Crystal, Symmetry, Case, Theory, Remark, Formation energy per atom [eV/atom]
trigonal C4 Mo1 Nb2 W1, P3m1, -, r2SCAN+SOC, doubtful: it includes the strain energy of another functional's geometry, -0.22
NbW2Mo2S10, Cm, -, HSE06+D3(BJ), doubtful: it includes the strain energy of another functional's geometry, -1.07
tetragonal Cu1 In1 Sn2, P4/mmm, -, AM05, -, 0.09
monoclinic Cd1 P1 S1 Se2, C2/m, "isolated sheet, 1 layer thick", rVV10, -, -0.28
tetragonal Cd1 Hg2 S4 Sn1, I-4, -, DFT-r2SCAN, -, -0.31
trigonal Ba1 Ca1 Cu2 Si2, P-3m1, -, SevenNet-l3i5 (machine-learned potential), -, -0.34
orthorhombic Nb3 Pt12 Ta1, Fmm2, -, r2SCAN+D3(BJ), doubtful: it includes the strain energy of another functional's geometry, -0.74
tetragonal Ca4 Cs1 K2 Rb1 Sb4, I4mm, -, vdW-DF2, -, -0.96
orthorhombic In1 Ti4, Immm, -, DFT-r2SCAN, -, -0.11
orthorhombic C2 Ge3, Imm2, -, DFT-PBEsol, -, 0.48
monoclinic Fe3 Ni2 Pd2 Pt2, Cm, -, DFT-PBEsol, -, -0.10
tetragonal Cr1 Si2 Ti5, P-4m2, -, DFT-r2SCAN, -, -0.36